formula & symmetry & system & theory & remark & result \\
\hline
VN & P-6m2 & Zn on V's site & RPBE on r2SCAN geometries & not checked against measurements; a structure wasn't relaxed in its final electronic state & Zn impurity formation energy, referenced to bulk Zn and bulk V 4.59 eV \\
AlRh & No. 221 & Nb$_{Rh}$ & RPBE on r2SCAN geometries & not checked against measurements & Nb impurity formation energy, referenced to bulk Nb and bulk Rh 2.76 eV \\
AlNi$_{3}$ & No. 221 & one S atom captured by the Al monovacancy, S coordinated by 12 Ni, vacancy formation energy included, S from H$_{2}$S releasing H$_{2}$, removed Al referenced to elemental Al & RPBE on rescaled r2SCAN geometries & not checked against measurements; run without spin, though r2SCAN would give the crystal moments & E$_{sol}$ (no ZPE) 2.45 eV; solution energy E$_{sol}$ with r²SCAN ZPE 2.35 eV \\
excess Be atom in non-crystalline Ta$_{4}$N & - & inserted into the largest voids, then relaxed, average over sites & DFT (r2SCAN) & not checked against measurements; a learned potential made the glass & solution energy with bulk beryllium as the reference state -0.76 eV \\
AlOs & No. 221 & Cu$_{Al}$, rich limits from the elemental reference phases or the onset of spontaneous vacancy formation, neglecting secondary compound phases & DFT (r2SCAN) & not checked against measurements & defect formation energy of dissolved Cu, Os-rich chemical potentials, bulk Cu reference 1.29 eV; defect formation energy of dissolved Cu, Al-rich chemical potentials, bulk Cu reference 2.17 eV \\
an extra In atom in amorphous CaMgSi2O6 & - & charge +3, Fermi level at mid-gap, mean over cells' lowest sites & PBEsol on r2SCAN geometries & not checked against measurements; a learned potential made the glass & solution energy with bulk indium as the reference state 1.49 eV; solution energy referenced to the isolated In atom -1.23 eV \\
Hf & No. 194 & Cl$_{i}$, ground-state configuration, Cl adjacent to 6 Hf, Cl$_{2}$ gas as the Cl reservoir & PBEsol on rescaled r2SCAN geometries & not checked against measurements & E$_{sol}$ (no ZPE) -0.74 eV; solution energy E$_{sol}$ with r²SCAN ZPE -0.69 eV \\
Ta4N5 & I4/m & K on Ta's site & optB86b-vdW on r2SCAN geometries & not checked against measurements & K impurity formation energy, referenced to bulk K and bulk Ta 5.21 eV \\
V$_{2}$N & No. 162 & Y$_{V}$, rich limits from the elemental reference phases or the onset of spontaneous vacancy formation, neglecting secondary compound phases & optB86b-vdW on r2SCAN geometries & not checked against measurements & defect formation energy of dissolved Y, V-rich chemical potentials, bulk Y reference 2.13 eV; defect formation energy of dissolved Y, N-rich chemical potentials, bulk Y reference 0.48 eV \\
W & No. 223 & He$_{i}$, preferred site, He(g) reference state & RPBE on rescaled r2SCAN geometries & not checked against measurements & E$_{sol}$ (no ZPE) 5.79 eV; solution energy E$_{sol}$ with r²SCAN ZPE 5.89 eV \\
ZrB$_{2}$ & No. 191 & Hf$_{Zr}$ & PBEsol on r2SCAN geometries & not checked against measurements; may not be converged with the cell's size & Hf impurity formation energy, referenced to bulk Hf and bulk Zr 0.01 eV \\
TaN & No. 189 & Be$_{Ta}$, lowest-energy inequivalent site, rich limits bounded by the elemental phases or spontaneous vacancy formation, competing compounds not considered & PBEsol on r2SCAN geometries & not checked against measurements; may not be converged with the cell's size & defect formation energy of dissolved Be, Ta-rich chemical potentials, bulk Be reference 2.17 eV; defect formation energy of dissolved Be, N-rich chemical potentials, bulk Be reference -0.52 eV \\
RhSi & No. 62 & K$_{Rh}$, rich limits from the elemental reference phases or the onset of spontaneous vacancy formation, neglecting secondary compound phases & optB86b-vdW on r2SCAN geometries & not checked against measurements & defect formation energy of dissolved K, Rh-rich chemical potentials, bulk K reference 5.64 eV; defect formation energy of dissolved K, Si-rich chemical potentials, bulk K reference 4.07 eV \\
Pd$_{2}$Si & No. 189 & W$_{i}$ & PBEsol on r2SCAN geometries & not checked against measurements; a lower, disordered structure isn't counted; it pushes an atom of Pd off its site & E$_{sol}$(W) vs. bulk W 2.98 eV \\
Ni2Al3 & P-3m1 & Cu on Al's site, the lowest of the inequivalent sites & RPBE on r2SCAN geometries & not checked against measurements & Cu impurity formation energy, referenced to bulk Cu and bulk Al 1.22 eV \\
Ni$_{2}$Si & No. 62 & In$_{Ni}$, lowest-energy inequivalent site & optB86b-vdW on r2SCAN geometries & not checked against measurements & In impurity formation energy, referenced to bulk In and bulk Ni 2.99 eV \\